Simulation summary

| Formula | Symmetry | Functional | Remark | Formation energy referenced to the I-4 phases of HgIn₂Se₄ and HgAl₂Se₄ [meV/atom] |
|---|---|---|---|---|
| Hg₂AlIn₃Se₈ | C2, no. 5 | PBE+D3 | doubtful: it includes the strain energy of another functional's geometry | 3.395 |